Calculated properties

Calculations on the reaction Ga-O + HBr → Ga-Br + H-O of one molecule with one Ga-O bond in amorphous Ga2O3 (at one 1.79 Å bond picked for a low transition state and for a low product, with the attacked Ga bonded to 4 O, and the leaving O to 2 Ga at an angle of 103° to the bond) with PBE0-D3(BJ) on r2SCAN+rVV10 geometries (remark: a learned potential made the glass) yield a calculated zone-center band gap of the bare supercell before adding the molecule of 4.58 eV.